compound	space group	system	method	remark	result
alpha-aluminium oxide	R-3c	zirconium atom occupying an aluminum lattice site adjacent to an yttrium atom occupying an aluminum lattice site (ZrAl–YAl), charge -1, spin 1, about C1 symmetry, nucleus: O with 2 Al at 1.74 to 1.83 Å, 1 Zr at 2.10 Å and 1 Y at 2.21 Å, 2.1 Å from the atom with the most spin	DD-PBE0 on HSE06 geometries	-	Fermi contact hyperfine coupling a<sub>iso</sub> of ¹⁷O 3.56 MHz; ¹⁷O anisotropic hfi parameter (A∥ − a)/2 1.70 MHz; oxygen-17 quadrupole coupling constant (QCC) -2.21 MHz; local spin population from Voronoi analysis 0.099 electrons
rutile (titania)	-	platinum atom occupying a titanium lattice site (PtTi), charge +1, spin 1/2, about C1 symmetry, nucleus: O with 1 Pt at 1.97 Å and 2 Ti at 1.97 to 1.99 Å, 3.87 Å from the atom with the most spin	HSE06	-	Fermi contact hyperfine coupling a<sub>iso</sub> of ¹⁷O -4.80 MHz; ¹⁷O anisotropic hfi parameter (A∥ − a)/2 -13.7 MHz; oxygen-17 quadrupole coupling constant (QCC) -5.88 MHz; EFG asymmetry (V<sub>xx</sub> − V<sub>yy</sub>)/V<sub>zz</sub> 0.25; local spin population from Voronoi analysis 0.071 electrons; site-projected net spin of s character (PAW sphere) 0.001 electrons
m-hafnium dioxide	-	fluorine interstitial adjacent to a sulfur atom occupying an oxygen lattice site (F<sub>i</sub>–S<sub>O</sub>), charge 0, spin 1/2, on the O site with 3 Hf at a mean 2.08 Å, about C1 symmetry, nucleus: O with 3 Hf at 2.06 to 2.12 Å, 2.48 Å from the atom with the most spin	DD-PBE0 on HSE06 geometries	this charge is never the stable one	Fermi contact hyperfine coupling a<sub>iso</sub> of ¹⁷O -30.9 MHz; ¹⁷O anisotropic hfi parameter (A∥ − a)/2 -17.1 MHz; oxygen-17 quadrupole coupling constant (QCC) -1.27 MHz; local spin population from Voronoi analysis 0.103 electrons
hafnium zirconate	Pc	titanium atom occupying a hafnium lattice site adjacent to a nitrogen atom occupying an oxygen lattice site (TiHf–NO), polar orthorhombic phase, Hf and Zr in alternate (001) planes, charge 0, spin 1/2, on the O site with 2 Hf and 1 Zr at a mean 2.11 Å, about C1 symmetry, nucleus: O with 2 Zr at 2.03 to 2.15 Å and 1 Hf at 2.14 Å, 2.88 Å from the atom with the most spin	r2SCAN on HSE06 geometries	this charge is never the stable one; in a test radical the isotropic part was over 25% off the all-electron value	Fermi contact hyperfine coupling a<sub>iso</sub> of ¹⁷O -7.58 MHz; ¹⁷O anisotropic hfi parameter (A∥ − a)/2 -3.29 MHz
baddeleyite (zirconium oxide)	-	scandium atom occupying a zirconium lattice site adjacent to a gallium atom occupying a zirconium lattice site (ScZr–GaZr), charge -1, spin 1/2, about C1 symmetry, nucleus: O with 1 Ga at 2.11 Å, 1 Zr at 2.28 Å and 1 Sc at 2.29 Å, with the most spin	HSE06	this charge is never the stable one	Fermi contact hyperfine coupling a<sub>iso</sub> of ¹⁷O -47.9 MHz; ¹⁷O anisotropic hfi parameter (A∥ − a)/2 -131 MHz; oxygen-17 quadrupole coupling constant (QCC) -14.9 MHz; EFG asymmetry (V<sub>xx</sub> − V<sub>yy</sub>)/V<sub>zz</sub> 0.29; local spin population from Voronoi analysis 0.909 electrons; site-projected net spin of s character (PAW sphere) 0.013 electrons
HfSiO4	I41/amd	F on O's site next to Ti on Hf's site, charge -1, spin 1, about Cs symmetry, nucleus: O with 1 Si at 1.60 Å, 1 Hf at 2.17 Å and 1 Ti at 2.19 Å, 2.19 Å from the atom with the most spin, mean of 2 alike	r2SCAN on HSE06 geometries	in a test radical the isotropic part was over 25% off the all-electron value	Fermi contact hyperfine coupling a<sub>iso</sub> of ¹⁷O 1.99 MHz; ¹⁷O anisotropic hfi parameter (A∥ − a)/2 0.39 MHz
A-type lanthanum(III) oxide	-	yttrium atom occupying a lanthanum lattice site adjacent to a strontium atom occupying a lanthanum lattice site (YLa–SrLa), charge 0, spin 1/2, about C1 symmetry, nucleus: O with 1 Y at 2.24 Å, 1 Sr at 2.45 Å, 2 La at 2.45 to 2.68 Å and 1 O at 2.49 Å, 2.49 Å from the atom with the most spin	PBEsol on HSE06 geometries	a lower, rearranged state exists	Fermi contact hyperfine coupling a<sub>iso</sub> of ¹⁷O -27.6 MHz; ¹⁷O anisotropic hfi parameter (A∥ − a)/2 -54.9 MHz; oxygen-17 quadrupole coupling constant (QCC) -6.50 MHz; local spin population from Voronoi analysis 0.371 electrons
magnesia	-	sodium atom occupying a magnesium lattice site adjacent to a nitrogen atom occupying an oxygen lattice site (NaMg–NO), charge 0, spin 1, about C2v symmetry, nucleus: O with 6 Mg at 2.09 to 2.13 Å, 2.92 Å from the atom with the most spin, mean of 4 alike	r2SCAN on HSE06 geometries	in a test radical the isotropic part was over 25% off the all-electron value	Fermi contact hyperfine coupling a<sub>iso</sub> of ¹⁷O -3.49 MHz; ¹⁷O anisotropic hfi parameter (A∥ − a)/2 -3.73 MHz
beta-gallia	C2/m	nitrogen atom occupying an oxygen lattice site adjacent to a lithium atom occupying a gallium lattice site (NO–LiGa), charge +2, spin 1/2, on the Ga site with 4 O at a mean 1.84 Å and the O site with 3 Ga at a mean 1.87 Å, about C1 symmetry, nucleus: O with 1 N at 1.33 Å and 2 Ga at 2.17 to 2.22 Å, 1.33 Å from the atom with the most spin	DD-PBE0 on HSE06 geometries	-	Fermi contact hyperfine coupling a<sub>iso</sub> of ¹⁷O -28.7 MHz; ¹⁷O anisotropic hfi parameter (A∥ − a)/2 -31.9 MHz; oxygen-17 quadrupole coupling constant (QCC) -13.0 MHz; local spin population from Voronoi analysis 0.172 electrons
cubic yttrium(III) oxide	Ia-3	oxygen vacancy adjacent to a germanium atom occupying an yttrium lattice site (VO–GeY), charge -2, spin 1/2, on the Y site with 6 O at a mean 2.28 Å, about C1 symmetry, nucleus: O with 3 Y at 2.11 to 2.19 Å, 3.3 Å from the atom with the most spin	HSE06	-	Fermi contact hyperfine coupling a<sub>iso</sub> of ¹⁷O -10.3 MHz; ¹⁷O anisotropic hfi parameter (A∥ − a)/2 -2.68 MHz; oxygen-17 quadrupole coupling constant (QCC) 1.07 MHz; EFG asymmetry (V<sub>xx</sub> − V<sub>yy</sub>)/V<sub>zz</sub> 0.56; local spin population from Voronoi analysis 0.025 electrons; site-projected net spin of s character (PAW sphere) 0.001 electrons
antiferrodistortive strontium titanium oxide	-	osmium atom occupying a titanium lattice site (OsTi), charge +1, spin 3/2, about C1 symmetry, nucleus: O with 1 Os at 1.93 Å, 1 Ti at 2.06 Å and 2 Sr at 2.73 to 2.75 Å, 1.93 Å from the atom with the most spin	HSE06	some of the distortion may be the host's own	Fermi contact hyperfine coupling a<sub>iso</sub> of ¹⁷O -3.29 MHz; ¹⁷O anisotropic hfi parameter (A∥ − a)/2 4.63 MHz; oxygen-17 quadrupole coupling constant (QCC) -4.18 MHz; EFG asymmetry (V<sub>xx</sub> − V<sub>yy</sub>)/V<sub>zz</sub> 0.01; local spin population from Voronoi analysis 0.167 electrons; site-projected net spin of s character (PAW sphere) 0.002 electrons